Computed values

We ran RPBE on rescaled r2SCAN geometries on a substrate-free layer, 0.77 nm thick, parallel to the (100) plane of NiSi in Pnma (12 atomic layers, Si termination top and bottom, bulk-truncated d12(Si–Ni) = 0.87 Å, ordered F adatoms (5.4 nm⁻²) on the top face only, 300 K, I ∥ [010]) (remark: not checked against measurements) and found that its ballistic-limit G/W (chemical potential shift Δμ = -0.2 eV) is 6.88 G₀/nm, its ballistic-limit G/W (chemical potential shift Δμ = -0.1 eV) is 6.38 G₀/nm, its ballistic-limit G/W (chemical potential shift Δμ = +0.1 eV) is 5.31 G₀/nm and its ballistic-limit G/W (chemical potential shift Δμ = +0.2 eV) is 4.92 G₀/nm.

When the conversion of adsorbed CH₃CC and adsorbed oxygen into adsorbed CH₂CC and adsorbed OH on Ru(0001) is calculated with r2SCAN+rVV10//rev-vdW-DF2 (remark: not checked against measurements), the reaction energy with each species adsorbed separately is 0.89 eV.

When lone Mn atom on a substrate-free pristine 1H-MoSe₂ single layer (initial adsorption site, periodic layer of 81 atoms per supercell) is calculated with HSE06+rVV10 on r2SCAN+rVV10 geometries, the HOMO energy relative to the vacuum level on the atom's side is -4.25 eV and the lowest unoccupied level relative to vacuum on the atom side is -3.75 eV.

When a Si atom (bonded to 4 O at 1.58 to 1.81 Å; 2.2 Å from the defect's centre; 4.0 Å into the amorphous SiO2 from the interface) at an O vacancy (charge +2; 3.5 Å into the amorphous SiO2 from the interface) in a stack of m-HfO₂(001) on a-SiO₂ is calculated with PBEsol ΔSCF on HSE06 geometries (remark: atoms' shifts narrowly missed their lab check; one small model of the interface; includes a wider rearrangement of the stack; atoms move off their sites; the frozen core made Si's shifts 12% too large in test molecules), the Si 2p binding energy shift arising from final-state effects, relative to the average line inside the amorphous SiO₂ in the absence of the defect is -0.13 eV.